Simulation summary

r²SCAN gives InMo2O8Sc (P-3m1) (remark: doubtful: two programs disagree under PBEsol) a ne − no of -0.113.
HSE06 predicts that Ta4W (R-3m) (remark: without LO-TO splitting) has a highest-frequency Γ mode without LO–TO splitting of 175 cm-1.